| Crystal | Space group | System | Functional | Remark | Result |
|---|---|---|---|---|---|
| orthorhombic Ag2SiTe3(010) surface | Imm2 | 6.5 Å film | r²SCAN | - | WF 4.77 eV |
| MgGa2 | P63/mmc | (0001) surface, 6.8 Å film | mBEEF | doubtful: the cells may differ in a second way, such as a distortion that only some of them made, so their differences needn't come from the stated change | electronic density of states near the Fermi level (within about 0.2 eV) 0.388 states/eV per atom |
| tetragonal Sr2MnPt3Si4 | P-4m2 | silicon-site gallium (site 3 of 3), 12.5% Ga | PBEsol | - | electronic density of states near the Fermi level (within about 0.4 eV) 0.543 states/eV per atom; spin polarization around the Fermi energy -5.82 %; net spin magnetization integrated over the cell 5.667 μ_B; maximum spin magnetic moment on a single atom 2.904 μ_B |
| tetragonal MnPt7Si2(100) surface | I4/mmm | 7.9 Å film | r²SCAN | not the ground state | surface energy per unit area 1.93 J m⁻² |
| monoclinic Mg2Sn2PAs3 | C2 | tin-site lead, 1 in 8 | r²SCAN | - | calculated largest energy gap near the Fermi level 0.935 eV; calculated gap between the highest occupied and lowest unoccupied levels 0.935 eV |
| cubic Pd2AgSn(110) surface | Fm-3m | 4.5 Å film | r²SCAN | - | electronic density of states near the Fermi level (within about 0.2 eV) 0.405 states/eV per atom |
| monoclinic Cd2Zn3S3Se2 | Cm | neutral cadmium antisite on the zinc site (site 1 of 3), 30-atom cell, from the pure elements | PET-MAD-S 1.6 (machine-learned potential) | - | defect formation enthalpy ΔH_f 0.16 eV |
| trigonal Hg4Zn2Se3Te3 | P3m1 | zinc-site cadmium (next to 4 Se), 1 in 6 | OFR2 | - | calculated gap between the highest occupied and lowest unoccupied levels 0.000 eV |
| monoclinic Ni3Te2Se4 | C2/m | - | r²SCAN+rVV10 | doubtful: it includes the strain energy of another functional's geometry | formation energy from the elements -0.28 eV atom⁻¹ |
| triclinic ZnAl2SeTe3 | P1 | neutral missing zinc atom, 35-atom cell, from the pure elements | N12 | doubtful: it includes the strain energy of another functional's geometry | defect formation enthalpy ΔH_f 2.25 eV |
| CaZr5N6 | - | (010)-oriented film, about 15 Å thick ({110} on the underlying cubic axes) | MS-B86bl | - | calculated band gap 0.00 eV |
| WMo3Se4Te4 | - | neutral Mo-on-Se antisite (site 3 of 4) in a sheet, 72-atom cell | r²SCAN | doubtful | conduction band minimum below the vacuum level 4.66 eV |
| monoclinic Ni3AlZn2Ga | C2/m | - | vdW-DF3-opt1 | doubtful: it includes the strain energy of another functional's geometry | E_mix (ref. Ni3Zn3Ga and Ni3Al3Ga, both R-3m) 6.788 meV/atom |
| orthorhombic MgInBi | Pnma | neutral bismuth antisite on the indium site, 24-atom cell | v2-sregTM | - | electronic density of states near the Fermi level (within about 0.4 eV) 0.332 states/eV per atom |
| tetragonal Cu7GaSi2 | I4/mmm | - | HSE06 | doubtful: it includes the strain energy of another functional's geometry | formation energy from the elements 0.01 eV atom⁻¹ |
| cubic ScZrZn2 | Fm-3m | - | r²SCAN+SOC | - | calculated band gap 0.00 eV |